At the PBEsol level, MgNi$_2$O$_3$ (Immm) (remark: not the ground state) shows a density of states within about 0.4 eV of the Fermi energy of 0.400 states/eV per atom, a spin polarization around the Fermi energy of -5.76 % and a maximum site-projected spin moment of 1.434 μB.
According to PBEsol, ordered Cu$_2$PbSe$_{0.5}$S$_{0.5}$Te$_2$ (Cm) has a density of states within about 0.4 eV of the Fermi energy of 0.545 states/eV per atom.
According to r2SCAN, Au2SnSb (P4/mmm) (remark: doubtful: the k-mesh, or the interpolation on it, may be too coarse) has a density of states within about 0.4 eV of the Fermi energy of 0.424 states/eV per atom and a total energy with respect to the R-3m-ordered phase of 3.564 meV/atom.
According to HSE06, Au$_2$GaSe$_3$ (Cc) (on the lattice of Au2GaTe3) has a density of states within about 0.4 eV of the Fermi energy of 0.376 states/eV per atom.
At the r2SCAN level, ordered Al$_{0.5}$Ga$_{0.5}$In$_3$N$_3$As (Cm) shows a density of states within about 0.4 eV of the Fermi energy of 0.076 states/eV per atom.
At the LDA level, Ba2CoPtN (P4/mmm) (at 4 GPa) (remark: doubtful: the average over energy may be far from the value at the Fermi level itself, and can even change the other way) shows a density of states within about 0.4 eV of the Fermi energy of 0.570 states/eV per atom.
According to AM05, ScCu2Zn (P4/mmm) (P4/mmm order with 33% unlike pairs) has a density of states within about 0.4 eV of the Fermi energy of 0.580 states/eV per atom.
According to PBEsol, Ba$_2$CaCu$_2$O$_8$Tl$_2$ (I4/mmm) (at 4 GPa) has a density of states within about 0.4 eV of the Fermi energy of 0.154 states/eV per atom.
At the r2SCAN+D3(BJ) level, ordered ZrS$_{1.25}$Se$_{0.5}$Te$_{0.25}$ (P3m1) shows a density of states within about 0.4 eV of the Fermi energy of 0.393 states/eV per atom.
At the PBEsol level, Ge$_4$Ir$_5$RuTa$_2$ (I4/mmm) (on the lattice of Ta2Ir5RuSi4) (remark: doubtful) shows a density of states within about 0.4 eV of the Fermi energy of 0.420 states/eV per atom.
At the HISS level, ordered Ta$_{0.5}$Nb$_{0.5}$SiP (Pm) shows a density of states within about 0.4 eV of the Fermi energy of 0.292 states/eV per atom.
According to LDA, Ca2In3MnS8 (R-3m) has a density of states within about 0.4 eV of the Fermi energy of 0.288 states/eV per atom, a spin polarization around the Fermi energy of -79.51 % and a maximum site-projected spin moment of 1.957 μB.